DFT results

Compound	System	Functional	Remark	Result
a-InGaZnO (In:Ga:Zn = 1:1:2)	O atom (bonded to 1 In, 2 Ga and 1 Zn; 3.52 Å from the defect) at an O vacancy (charge 0; the missing O was bonded to 2 In and 1 Ga; nearest metals Ga at 1.5 Å, In at 1.7 Å, In at 2.2 Å, Ga at 3.3 Å and Ga at 3.5 Å)	HSE06 on r²SCAN geometries	such values missed their lab check; a learned potential made the glass	oxygen-17 quadrupolar coupling C_Q 3.18 MHz
In-Zn-O in the amorphous phase (In:Zn at. ratio 1:2)	O atom (bonded to 1 In and 3 Zn; 3.40 Å from the defect) at interstitial H (charge +1; as a hydroxyl; nearest metals Zn at 2.4 Å, Zn at 2.4 Å, Zn at 2.5 Å, Zn at 2.6 Å and In at 2.8 Å)	LAK on r²SCAN geometries	such values missed their lab check; a learned potential made the glass	oxygen-17 quadrupolar coupling C_Q 1.43 MHz
amorphous Ga-Zn oxide (Ga:Zn = 1:5)	O atom (bonded to 1 Ga and 3 Zn; 3.79 Å from the defect) at an O vacancy holding one H (charge +1; as H on metal; the missing O was bonded to 1 Ga and 3 Zn; nearest metals Ga at 1.8 Å, Zn at 2.1 Å, Zn at 2.6 Å, Zn at 2.8 Å and Ga at 3.2 Å)	LAK on r²SCAN geometries	such values missed their lab check; a learned potential made the glass	oxygen-17 quadrupolar coupling C_Q -2.81 MHz
a-InGaZnO (In:Ga:Zn = 2:1:2)	O atom (bonded to 1 In, 2 Ga and 1 Zn; 2.93 Å from the defect) at an O vacancy holding two H (charge +2; as one H on metal and a hydroxyl; the missing O was bonded to 1 In, 1 Ga and 1 Zn; nearest metals Ga at 1.7 Å, In at 2.3 Å, Zn at 2.4 Å, In at 3.3 Å and Zn at 3.4 Å)	r2SCAN	such values missed their lab check; a learned potential made the glass	oxygen-17 quadrupolar coupling C_Q 1.41 MHz; EFG asymmetry parameter η 0.52
amorphous In-Ga oxide (In:Ga = 2:1)	O atom (bonded to 2 In and 1 Ga; 2.38 Å from the defect) at interstitial H (charge -1; as a hydroxyl; nearest metals Ga at 2.4 Å, In at 2.7 Å, In at 2.8 Å, Ga at 2.8 Å and In at 3.0 Å)	r2SCAN	such values missed their lab check; a learned potential made the glass; it may ionize in a larger cell; metals trap two of the electrons, and in HSE06 such forms are almost never as stable as charge +1	oxygen-17 quadrupolar coupling C_Q 3.90 MHz; EFG asymmetry parameter η 0.27
Ga-Zn-O in the amorphous phase (Ga:Zn at. ratio 5:1)	O atom (bonded to 3 Ga; 2.74 Å from the defect) at interstitial H (charge -1; as H on metal; nearest metals Ga at 1.7 Å, Ga at 1.9 Å, Ga at 2.7 Å, Ga at 3.3 Å and Ga at 3.4 Å)	r2SCAN	such values missed their lab check; a learned potential made the glass; usually not the lowest form at this charge	oxygen-17 quadrupolar coupling C_Q 6.16 MHz; EFG asymmetry parameter η 0.11
amorphous Ga-Zn oxide (Ga:Zn = 1:1)	O atom (bonded to 2 Ga and 1 Zn; 2.53 Å from the defect) at an O vacancy holding one H (charge -1; as H on metal; the missing O was bonded to 1 Ga and 3 Zn; nearest metals Zn at 1.7 Å, Ga at 1.7 Å, Zn at 1.8 Å, Zn at 2.1 Å and Zn at 3.7 Å)	HSE06 on r²SCAN geometries	such values missed their lab check; a learned potential made the glass; it may ionize in a larger cell; metals trap two of the electrons	oxygen-17 quadrupolar coupling C_Q 4.99 MHz
amorphous In2O3	O atom (bonded to 3 In; 2.71 Å from the defect) at an O vacancy holding one H (charge -1; as H on metal; the missing O was bonded to 4 In; nearest metals In at 1.9 Å, In at 2.2 Å, In at 2.4 Å, In at 2.4 Å and In at 3.4 Å)	HSE06 on r²SCAN geometries	such values missed their lab check; a learned potential made the glass; it may ionize in a larger cell; metals trap two of the electrons, and in HSE06 such forms are almost never as stable as charge +1; includes a lasting rearrangement of the glass	oxygen-17 quadrupolar coupling C_Q 5.18 MHz
amorphous In-Ga-Zn oxide (In:Ga:Zn = 1:4:1)	O atom (bonded to 3 Ga; 3.39 Å from the defect) at an O vacancy holding two H (charge 0; as two H on metals; the missing O was bonded to 2 Ga and 1 Zn; nearest metals Ga at 1.8 Å, Ga at 2.4 Å, Zn at 2.6 Å, Ga at 3.0 Å and Ga at 3.6 Å)	HSE06 on r²SCAN geometries	such values missed their lab check; a learned potential made the glass; includes a lasting rearrangement of the glass	oxygen-17 quadrupolar coupling C_Q 6.00 MHz
In-Ga-O in the amorphous phase (In:Ga at. ratio 3:1)	O atom (bonded to 3 In and 1 Ga; 3.64 Å from the defect) at an O vacancy (charge +2; the missing O was bonded to 3 In; nearest metals In at 2.2 Å, In at 2.3 Å, In at 2.4 Å, Ga at 3.6 Å and Ga at 3.8 Å)	r2SCAN	such values missed their lab check; a learned potential made the glass; includes a lasting rearrangement of the glass	oxygen-17 quadrupolar coupling C_Q 2.94 MHz; EFG asymmetry parameter η 0.58
a-InGaZnO (In:Ga:Zn = 1:3:6)	O atom (bonded to 2 Ga and 1 Zn; 3.15 Å from the defect) at an O vacancy holding two H (charge +2; as one H on metal and a hydroxyl; the missing O was bonded to 2 Ga and 1 Zn; nearest metals Ga at 1.8 Å, Ga at 1.9 Å, Zn at 2.6 Å, Zn at 3.2 Å and Ga at 3.4 Å)	r2SCAN	such values missed their lab check; a learned potential made the glass	oxygen-17 quadrupolar coupling C_Q 4.14 MHz; EFG asymmetry parameter η 0.60
In-Ga-O in the amorphous phase (In:Ga at. ratio 1:5)	O atom (bonded to 1 In and 2 Ga; 2.65 Å from the defect) (the higher in coupling of 2 such) at interstitial H (charge -1; as H on metal; nearest metals Ga at 1.6 Å, In at 2.0 Å, In at 3.3 Å, Ga at 3.4 Å and Ga at 3.5 Å)	LAK on r²SCAN geometries	such values missed their lab check; a learned potential made the glass; usually not the lowest form at this charge	oxygen-17 quadrupolar coupling C_Q -3.27 MHz
a-InGaZnO (In:Ga:Zn = 10:1:1)	O atom (bonded to 4 In; 3.57 Å from the defect) at an O vacancy with one H 2.6 Å away (charge -1; as H on metal; the missing O was bonded to 3 In; the metals nearest to the vacant site are In at 1.9 Å, In at 2.2 Å, In at 2.3 Å, In at 2.9 Å and Zn at 3.2 Å)	LAK on r²SCAN geometries	such values missed their lab check; a learned potential made the glass; it may ionize in a larger cell; metals trap two of the electrons, and in HSE06 such forms are almost never as stable as charge +1	oxygen-17 quadrupolar coupling C_Q 1.20 MHz
Ga-Zn-O in the amorphous phase (Ga:Zn at. ratio 2:1)	O atom (bonded to 2 Ga and 1 Zn; 2.73 Å from the defect) at an O vacancy holding one H (charge -1; as H on metal; the missing O was bonded to 2 Ga and 1 Zn; nearest metals Ga at 1.8 Å, Ga at 1.9 Å, Ga at 3.1 Å, Ga at 3.1 Å and Zn at 3.3 Å)	HSE06 on r²SCAN geometries	such values missed their lab check; a learned potential made the glass; metals trap two of the electrons	oxygen-17 quadrupolar coupling C_Q 4.67 MHz
a-InGaZnO (In:Ga:Zn = 1:2:1)	O atom (bonded to 1 In, 2 Ga and 1 Zn at 1.94 to 2.10 Å) (the higher in coupling of 2 such), melt-quench model no. 8, without defects	LAK on r²SCAN geometries	such values missed their lab check; a learned potential made the glass; the sign means little, as η is near 1	oxygen-17 quadrupolar coupling C_Q 2.07 MHz
a-InGaZnO (In:Ga:Zn = 3:1:2)	O atom (bonded to 2 In and 1 Ga; 3.43 Å from the defect) at an O vacancy holding one H (charge -1; as H on metal; the missing O was bonded to 1 In and 3 Zn; nearest metals Zn at 1.7 Å, Zn at 1.9 Å, In at 2.0 Å, Zn at 2.1 Å and Zn at 3.3 Å)	LAK on r²SCAN geometries	such values missed their lab check; a learned potential made the glass; it may ionize in a larger cell; metals trap two of the electrons, and in HSE06 such forms are almost never as stable as charge +1	oxygen-17 quadrupolar coupling C_Q 4.15 MHz
amorphous In-Ga-Zn oxide (In:Ga:Zn = 3:2:1)	O atom (bonded to 1 In and 2 Ga; 2.58 Å from the defect) at interstitial H (charge -1; as H on metal; nearest metals In at 1.8 Å, In at 1.9 Å, Ga at 2.9 Å, Ga at 3.0 Å and Ga at 3.1 Å)	LAK on r²SCAN geometries	such values missed their lab check; a learned potential made the glass; usually not the lowest form at this charge; includes a lasting rearrangement of the glass	oxygen-17 quadrupolar coupling C_Q 5.76 MHz
a-InGaZnO (In:Ga:Zn = 2:1:3)	O atom (bonded to 4 Zn; 3.25 Å from the defect) at an O vacancy (charge 0; the missing O was bonded to 1 Ga and 3 Zn; nearest metals Ga at 1.6 Å, Zn at 1.7 Å, Zn at 1.9 Å, Zn at 2.4 Å and Zn at 3.4 Å)	r2SCAN	such values missed their lab check; a learned potential made the glass	oxygen-17 quadrupolar coupling C_Q 3.63 MHz; EFG asymmetry parameter η 0.72
In-Zn-O in the amorphous phase (In:Zn at. ratio 5:1)	O atom (bonded to 3 In and 1 Zn; to 4 In and 1 Zn without the defect; 3.41 Å from the defect) at interstitial H (charge -1; as a hydroxyl; nearest metals In at 2.6 Å, In at 2.7 Å, In at 2.7 Å, In at 3.0 Å and In at 3.1 Å)	r2SCAN	such values missed their lab check; a learned potential made the glass; it may ionize in a larger cell; metals trap two of the electrons, and in HSE06 such forms are almost never as stable as charge +1; includes a lasting rearrangement of the glass	oxygen-17 quadrupolar coupling C_Q 3.25 MHz; EFG asymmetry parameter η 0.31
In-Zn-O in the amorphous phase (In:Zn at. ratio 1:5)	O atom (bonded to 4 Zn; 3.27 Å from the defect) at an O vacancy (charge 0; the missing O was bonded to 4 Zn; nearest metals Zn at 1.7 Å, Zn at 1.8 Å, Zn at 1.9 Å, Zn at 2.1 Å and Zn at 3.2 Å)	r2SCAN	such values missed their lab check; a learned potential made the glass; it may ionize in a larger cell; the sign means little, as η is near 1	oxygen-17 quadrupolar coupling C_Q -1.89 MHz; EFG asymmetry parameter η 0.96
In-Zn-O in the amorphous phase (In:Zn at. ratio 1:1)	O atom (bonded to 2 In and 2 Zn; 3.67 Å from the defect) at interstitial H (charge -1; as H on metal; nearest metals Zn at 1.6 Å, Zn at 1.7 Å, In at 3.3 Å, Zn at 3.5 Å and In at 3.6 Å)	r2SCAN	such values missed their lab check; a learned potential made the glass; usually not the lowest form at this charge	oxygen-17 quadrupolar coupling C_Q -1.42 MHz; EFG asymmetry parameter η 0.51
a-InGaZnO (In:Ga:Zn = 1:3:2)	O atom (bonded to 1 In, 1 Ga and 2 Zn at 1.85 to 2.41 Å), melt-quench model no. 8, without defects	LAK on r²SCAN geometries	such values missed their lab check; a learned potential made the glass	oxygen-17 quadrupolar coupling C_Q -2.02 MHz
a-InGaZnO (In:Ga:Zn = 2:3:1)	O atom (bonded to 1 In and 2 Ga; 3.45 Å from the defect) at an O vacancy (charge 0; the missing O was bonded to 3 In; nearest metals In at 1.4 Å, In at 2.1 Å, In at 2.2 Å, Ga at 3.1 Å and Zn at 3.3 Å)	HSE06 on r²SCAN geometries	such values missed their lab check; a learned potential made the glass	oxygen-17 quadrupolar coupling C_Q 4.30 MHz
In-Zn-O in the amorphous phase (In:Zn at. ratio 2:1)	O atom (bonded to 3 In; 2.73 Å from the defect) at an O vacancy with one H 2.5 Å away (charge -1; as H on metal; the missing O was bonded to 4 In; the metals nearest to the vacant site are In at 1.6 Å, In at 1.9 Å, In at 2.4 Å, In at 2.6 Å and Zn at 3.6 Å)	r2SCAN	such values missed their lab check; a learned potential made the glass; it may ionize in a larger cell; metals trap two of the electrons, and in HSE06 such forms are almost never as stable as charge +1	oxygen-17 quadrupolar coupling C_Q 3.77 MHz; EFG asymmetry parameter η 0.66